First-principles data

Compound  Case  Theory  Remark  0/-2 CTL referenced to the 4H-SiC VBM [eV]
near-interface C dangling bond (three C–Si back bonds) in model 3 of polar-face 4H-SiC/SiO2 after F addition  4H-SiC(000-1) C-face/SiO2, interface no. 2, 0.9 Å on the semiconductor side  HSE06  one site in one model; a lower structure may be missing; a nearby site is lower; a lower state of another sort isn't counted; includes a wider rearrangement of the stack; this method missed its lab check  3.01